First-principles data

Within r²SCAN+rVV10, a neutral Bi atom on Ge's site in hydrogen-terminated Ge(111) surface (1.25 nm² cell) is found to have a mean bond distance from Bi in the top atomic layer to neighbouring host atoms of 2.85 Å, an average bond length between Bi in the second atomic layer and its host neighbors of 2.72 Å, a d_mean of the Bi–host bonds, Bi in the 3rd atomic layer of 2.72 Å, a mean Bi–host nearest-neighbor distance in the fourth atomic layer of 2.70 Å, a mean length of the Bi atom's bonds to the host (in the eighth atomic layer) of 2.70 Å and a mean Bi–host bond length at a top-layer site stripped of its H of 2.71 Å.
A neutral Bi atom on Si's site in clean Si(001)-(2×1) with its surface layer replaced by As (2.36 nm² cell) was studied in r²SCAN+rVV10 (remark: includes a rearrangement of the surface), where its mean bismuth–host bond length in the third atomic layer under a dimer row equals 2.60 Å.